{"compound": "K2CeTeO6", "space_group": "Fm-3m", "method": "HSE06", "calculated bandgap energy [eV]": 3.34}
{"compound": "K3Pm2DySe6", "space_group": "C2/m", "method": "HSE06", "remark": "4f levels left out", "calculated bandgap energy [eV]": 2.65}